Computed values

[DFT-r2SCAN] rhombohedral Bi2 Ga1 La1 O6 (space group R3): median optical excitation energy = 6.512 eV
[r2SCAN+D3(BJ)] α-CO (space group P213), uniaxial [001] strain of -1.2%: median optical excitation energy = 10.90 eV, energy relative to the unstrained structure = 0.002 meV atom⁻¹, applied uniaxial stress (σ > 0 for tension) = -0.001 GPa
[LAK] stillwellite-type PbBPO5, (10-10) in-plane biaxial strain of +2.4%: median optical excitation energy = 10.59 eV
[DFT-PBEsol] monoclinic H2 La1 O4 Yb1 (space group Pm), -2.4% biaxial (100) strain at constant perpendicular cell length (remark: 4f levels left out): median optical excitation energy = 9.739 eV, energy relative to the unstrained structure = 11.58 meV atom⁻¹, mean in-plane stress σ∥ (positive = tensile) = -6.625 GPa
[mBEEF] B1 MgTe, +1% strain along the [001] axis, no transverse cell relaxation: median optical excitation energy = 4.892 eV, energy relative to the unstrained structure = 0.735 meV atom⁻¹, applied uniaxial stress (σ > 0 for tension) = 0.908 GPa
[HSE06+BSE] monoclinic ordered Sn0.5Ge0.5O (space group Pc): median optical excitation energy = 4.295 eV
[DFT-HSE06] KBaHgSb (space group P4/nmm): median optical excitation energy = 2.417 eV
[rev-vdW-DF2] monoclinic C2H3CuClN (space group P21/m): median optical excitation energy = 7.800 eV
[OFR2] C3H3BrO2 (space group Cmc21): median optical excitation energy = 8.255 eV
[v2-sregTM] trigonal Hg1 S1 Si1 (space group P3m1): median optical excitation energy = 2.010 eV
[DFT (LDA)] 4H-SnS2 (space group P63mc), +2% uniaxial strain along [11-20], other dimensions held: median optical excitation energy = 5.019 eV
[r2SCAN+D3(BJ)] AgS2TaO7 (space group Cmcm): median optical excitation energy = 7.915 eV
[HSE06+BSE] cubic Cd1 F6 Hf1 (space group Fm-3m): median optical excitation energy = 10.14 eV
[DFT-PBEsol] monoclinic B3 Ca5 F1 O9 (space group Cm), shear strain of +2.25% between the [100] and [010] directions: median optical excitation energy = 10.14 eV, energy relative to the unstrained structure = 1.014 meV atom⁻¹, shear stress component = 1.158 GPa
[G0W0+BSE] NaF5 (space group I41/amd), at 5 GPa: median optical excitation energy = 1.851 eV
[OFR2] trigonal ordered Cd0.5Zn0.5SiO3 (space group P3m1): median optical excitation energy = 7.178 eV